Calculated properties

A C substitutional on Te (C_Te) in cubic ZnTe (using elemental reference phases for the atomic chemical potentials) was studied in rev-vdW-DF2 with HSE06 band edges (remark: not checked against measurements), where its formation energy with Fermi level in mid gap equals 3.34 eV and its most stable charge with Fermi level in mid gap equals -2 e.
P on O's site in HfSiO4 (I41/amd) (with the pure elements as reservoirs) was studied in r2SCAN with HSE06 band edges (remark: not checked against measurements), where its formation energy with Fermi level in mid gap equals 9.04 eV and its most stable charge with Fermi level in mid gap equals 0.00 e.
Within r2SCAN with HSE06 band edges, C in an interstitial position (C_i) in c-BN (using elemental reference phases for the atomic chemical potentials) (remark: a lower state may be missing; not checked against measurements) is found to have a formation energy with Fermi level in mid gap of 10.88 eV and a most stable charge with Fermi level in mid gap of 0.00 e.
Pt on C's site in 3C-SiC (F-43m) (with the pure elements as reservoirs) was studied in DFT-HSE06 (remark: a hybrid suits this metal reservoir poorly; not checked against measurements), where its formation energy with Fermi level in mid gap equals 2.97 eV, its most stable charge with Fermi level in mid gap equals 2 e, its formation energy with Fermi level at valence band top (charge +2) equals 0.74 eV, its formation energy with Fermi level at valence band top (charge +1) equals 2.57 eV and its formation energy with Fermi level at valence band top (charge 0) equals 4.59 eV.
N in an interstitial position (N_i) in cubic GaAs (using elemental reference phases for the atomic chemical potentials) was studied in DFT-HSE06 (remark: a lower state may be missing; not checked against measurements), where its formation energy with Fermi level in mid gap equals 3.23 eV, its most stable charge with Fermi level in mid gap equals 0.00 e, its formation energy with Fermi level at valence band top (charge +1) equals 3.13 eV, its formation energy with Fermi level at valence band top (charge 0) equals 3.23 eV and its formation energy with Fermi level at valence band top (charge -1) equals 4.06 eV.
Ta in an interstitial position (Ta_i) in cubic BP (using elemental reference phases for the atomic chemical potentials) was studied in rev-vdW-DF2 with HSE06 band edges (remark: a lower state may be missing; not checked against measurements), where its formation energy with Fermi level in mid gap equals 6.84 eV and its most stable charge with Fermi level in mid gap equals 1 e.
Se on O's site in HfO2 (Pca21) (on the 4a site with 3 Hf + 1 O neighbours at a mean 2.21 Å, with the pure elements as reservoirs) was studied in r2SCAN with HSE06 band edges (remark: not checked against measurements), where its formation energy with Fermi level in mid gap equals 6.92 eV and its most stable charge with Fermi level in mid gap equals 0.00 e.
A Hf substitutional on Sn (Hf_Sn) in romarchite (SnO) (using elemental reference phases for the atomic chemical potentials) was studied in r2SCAN+rVV10 with HSE06 band edges (remark: an unsure finite-size correction; not checked against measurements), where its formation energy with Fermi level in mid gap equals -2.48 eV and its most stable charge with Fermi level in mid gap equals 1 e.
Within r2SCAN with HSE06 band edges, a Na substitutional on Y (Na_Y) in YAG (Al5Y3O12) (Ia-3d) (using elemental reference phases for the atomic chemical potentials) (remark: not checked against measurements) is found to have a formation energy with Fermi level in mid gap of 6.61 eV and a most stable charge with Fermi level in mid gap of -2 e.
A Na substitutional on Si (Na_Si) in β-Si3N4 (using elemental reference phases for the atomic chemical potentials) was studied in rev-vdW-DF2 with HSE06 band edges (remark: not converged with the cell's size; an unsure finite-size correction; not checked against measurements), where its formation energy with Fermi level in mid gap equals 6.01 eV and its most stable charge with Fermi level in mid gap equals -3 e.
Within DFT-HSE06, Zn in an interstitial position (Zn_i) in ZrHfO4 (P-1) (ordered structure, atoms exchanged with the bulk elements) (remark: a lower state may be missing; not checked against measurements) is found to have a formation energy with Fermi level in mid gap of 1.71 eV, a most stable charge with Fermi level in mid gap of 2 e, a formation energy with Fermi level at valence band top (charge +2) of -3.74 eV and a formation energy with Fermi level at valence band top (charge 0) of 4.86 eV.
Within r2SCAN with HSE06 band edges, a Sn substitutional on Li (Sn_Li) in ferroelectric TaLiO3 (R3c) (using elemental reference phases for the atomic chemical potentials) (remark: not checked against measurements) is found to have a formation energy with Fermi level in mid gap of 1.09 eV and a most stable charge with Fermi level in mid gap of 3 e.
A F substitutional on Se (F_Se) in cristobalite-like GeSe2 (I-42d) (using elemental reference phases for the atomic chemical potentials) was studied in DFT-HSE06 (remark: not checked against measurements), where its formation energy with Fermi level in mid gap equals -1.65 eV, its most stable charge with Fermi level in mid gap equals 0.00 e, its formation energy with Fermi level at valence band top (charge +1) equals -2.67 eV, its formation energy with Fermi level at valence band top (charge 0) equals -1.65 eV and its formation energy with Fermi level at valence band top (charge -1) equals -0.40 eV.
Hf on In's site in zinc-blende InAs (F-43m) (with the pure elements as reservoirs) was studied in r2SCAN+rVV10 with HSE06 band edges (remark: not checked against measurements), where its formation energy with Fermi level in mid gap equals -0.46 eV and its most stable charge with Fermi level in mid gap equals 1 e.
Nb on C's site in C (Fd-3m) (with the pure elements as reservoirs) was studied in DFT-HSE06 (remark: a hybrid suits this metal reservoir poorly; not checked against measurements), where its formation energy with Fermi level in mid gap equals 13.25 eV, its most stable charge with Fermi level in mid gap equals 0.00 e, its formation energy with Fermi level at valence band top (charge +1) equals 10.78 eV and its formation energy with Fermi level at valence band top (charge 0) equals 13.25 eV.
Within r2SCAN with HSE06 band edges, Ru on Li's site in ferroelectric LiNbO3 (R3c) (with the pure elements as reservoirs) (remark: not checked against measurements) is found to have a formation energy with Fermi level in mid gap of 2.48 eV and a most stable charge with Fermi level in mid gap of 3 e.
A Ce substitutional on W (Ce_W) in 2H-WSe2 (using elemental reference phases for the atomic chemical potentials) was studied in rev-vdW-DF2 with HSE06 band edges (remark: not checked against measurements), where its formation energy with Fermi level in mid gap equals -0.21 eV and its most stable charge with Fermi level in mid gap equals -1 e.
Within rev-vdW-DF2 with HSE06 band edges, Li in an interstitial position (Li_i) in fluorite CeO2 (using elemental reference phases for the atomic chemical potentials) (remark: a lower state may be missing; not checked against measurements) is found to have a formation energy with Fermi level in mid gap of -1.24 eV and a most stable charge with Fermi level in mid gap of 1 e.
O in an interstitial position (O_i) in AlIn3As4 (P-43m) (ordered structure, atoms exchanged with the bulk elements) was studied in rev-vdW-DF2 with HSE06 band edges (remark: a lower state may be missing; not checked against measurements), where its formation energy with Fermi level in mid gap equals -1.78 eV and its most stable charge with Fermi level in mid gap equals 0.00 e.
An Y substitutional on Al (Y_Al) in alpha-AlF3 (R-3c) (using elemental reference phases for the atomic chemical potentials) was studied in DFT-HSE06 (remark: a hybrid suits this metal reservoir poorly; not checked against measurements), where its formation energy with Fermi level in mid gap equals -0.94 eV, its most stable charge with Fermi level in mid gap equals 0.00 e, its formation energy with Fermi level at valence band top (charge +1) equals -1.12 eV and its formation energy with Fermi level at valence band top (charge 0) equals -0.94 eV.
Within r2SCAN with HSE06 band edges, a S substitutional on P (S_P) in cubic AlP (using elemental reference phases for the atomic chemical potentials) (remark: not checked against measurements) is found to have a formation energy with Fermi level in mid gap of -0.77 eV and a most stable charge with Fermi level in mid gap of 1 e.
Within r2SCAN with HSE06 band edges, a La substitutional on Zr (La_Zr) in t-ZrO2 (using elemental reference phases for the atomic chemical potentials) (remark: not checked against measurements) is found to have a formation energy with Fermi level in mid gap of 1.72 eV and a most stable charge with Fermi level in mid gap of -1 e.
Within rev-vdW-DF2 with HSE06 band edges, a Cl substitutional on S (Cl_S) in wurtzite CdS (using elemental reference phases for the atomic chemical potentials) (remark: not checked against measurements) is found to have a formation energy with Fermi level in mid gap of -0.77 eV and a most stable charge with Fermi level in mid gap of 1 e.
Within r2SCAN with HSE06 band edges, a Ti substitutional on Ga (Ti_Ga) in monoclinic Ga2O3 (4i Wyckoff site, 6 O neighbours, mean distance 2.00 Å, chemical potentials set to the elemental phases) (remark: not checked against measurements) is found to have a formation energy with Fermi level in mid gap of -4.14 eV and a most stable charge with Fermi level in mid gap of 1 e.